DFT results

Within r²SCAN, Pt2Mo-type VNi2 in Immm is found to have a magnetic moment of 0.00 μB per atom.
F₇KTi₂ in Amm2 was studied in r²SCAN+U, where its magnetic moment equals 0.00 μB per atom.